Calculated properties

Formula & Symmetry & Method & Result \\
\hline
In4P2AsSb & I-4 & GFN1-xTB (tight binding) & second-order elastic constant C44 17.22 GPa; Poisson's ratio from the Hill-averaged bulk and shear moduli 0.384; Vickers hardness predicted by an empirical model 2.247 GPa; longitudinal wave velocity of the polycrystalline aggregate 3.892 km/s; vt (polycrystal) 1.689 km/s; Debye temperature derived from elastic moduli 185.8 K \\
KCaSb & P4/nmm & PET-OMat-S (machine-learned potential) & second-order elastic constant C44 6.95 GPa; Poisson's ratio from the Hill-averaged bulk and shear moduli 0.278; longitudinal wave velocity of the polycrystalline aggregate 3.370 km/s; vt (polycrystal) 1.869 km/s; Debye temperature derived from elastic moduli 181.9 K \\
InZnAsO & R-3m & SevenNet-0 (machine-learned potential) & second-order elastic constant C44 8.77 GPa; Poisson's ratio from the Hill-averaged bulk and shear moduli 0.451; longitudinal wave velocity of the polycrystalline aggregate 3.826 km/s; vt (polycrystal) 1.139 km/s; Debye temperature derived from elastic moduli 148.7 K \\
Cs2GeCl5I & I4mm & PET-OMAD-S (machine-learned potential) & second-order elastic constant C44 8.30 GPa; Poisson's ratio from the Hill-averaged bulk and shear moduli 0.245; longitudinal wave velocity of the polycrystalline aggregate 2.274 km/s; vt (polycrystal) 1.321 km/s; Debye temperature derived from elastic moduli 137.9 K \\
VWN & P31m & MACE-MPA-0 (machine-learned potential) & second-order elastic constant C44 57.95 GPa; Poisson's ratio from the Hill-averaged bulk and shear moduli 0.381; longitudinal wave velocity of the polycrystalline aggregate 5.096 km/s; vt (polycrystal) 2.235 km/s; Debye temperature derived from elastic moduli 332.7 K \\
CsInO2 & R3m & PET-OMAD-S+D3(BJ) (machine-learned potential) & second-order elastic constant C44 18.91 GPa; Poisson's ratio from the Hill-averaged bulk and shear moduli 0.318; longitudinal wave velocity of the polycrystalline aggregate 4.565 km/s; vt (polycrystal) 2.357 km/s; Debye temperature derived from elastic moduli 309.8 K \\
LiHgBiF6 & P3 & SevenNet-l3i5 (machine-learned potential) & second-order elastic constant C44 25.99 GPa; Poisson's ratio from the Hill-averaged bulk and shear moduli 0.320; longitudinal wave velocity of the polycrystalline aggregate 3.224 km/s; vt (polycrystal) 1.659 km/s; Debye temperature derived from elastic moduli 236.1 K \\
Ga3BP4 & R3m & MACE-MPA-0 (machine-learned potential) & second-order elastic constant C44 38.89 GPa; Poisson's ratio from the Hill-averaged bulk and shear moduli 0.293; Vickers hardness predicted by an empirical model 6.288 GPa; longitudinal wave velocity of the polycrystalline aggregate 6.072 km/s; vt (polycrystal) 3.284 km/s; Debye temperature derived from elastic moduli 412.6 K \\